Simulation summary

Compound	Space group	System	Method	Heat of solution of Mg on Hf's site [eV]	Heat of solution of Mg on Hf's site at saturation [eV]	Change of volume by one atom of Mg on Hf's site [Å³]
HfTi2C3	Immm	dilute limit of Mg doping	DFT (r2SCAN)	2.43	2.43	-1.7